Static dielectric constant, by material and method

### CaSe (Fm-3m)
| source | value | notes |
|---|---|---|
| LDA | 11.75 | calculated |
| measured | 7.8 | - |

### rhombohedral BiAlO3 (R3c)
| source | value | notes |
|---|---|---|
| r²SCAN+D3(BJ)-ATM | 50.1 | calculated |
| PBE | 50.4 | calculated |
| HSE06 | 41.4 | calculated |
| measured | 94.2 | rhombohedral, ceramic, 298 K |

### green phase BaY2CuO5
| source | value | notes |
|---|---|---|
| PBEsol | 21.1 | calculated |
| r²SCAN and HSE06 | 17.6 | calculated |
| LDA | 21 | calculated |
| measured | 8.3 | ceramic, microwave frequency, CIP sample |
| measured | 9.4 | ceramic, microwave frequency |
| measured | 8.29 | ceramic, at 1 MHz and 10 MHz, sintered density 5.04 g/cm3 |

### nepheline (NaAlSiO4)
| source | value | notes |
|---|---|---|
| r²SCAN+rVV10 | 6.8 | calculated |
| measured | 6.82 | nepheline, natural mineral |